Task: estimate the MACE-MPA-0 (machine-learned potential) result for MgZnHg₂STe₃ (space group Pm).
Answer: formation energy -0.45 eV per atom

Task: estimate the r2SCAN+D3(BJ) result for an ultrathin sheet of TiS₅ (space group Cmcm) (2-layer stack).
Answer: cleavage energy 0.33 J/m²

Q: What does hybrid DFT (HSE06) give for neutral phosphorus on the antimony site (PSb) in In₄P₂AsSb (space group P4̄m2) (32-site supercell, all Δμ = 0 relative to the elemental phases)?
A: The formation energy is -0.33 eV.

Task: estimate the r2SCAN-L result for Zr2TiRh3 (space group Immm) (remark: doubtful: it includes the strain energy of another functional's geometry).
Answer: formation energy -0.81 eV per atom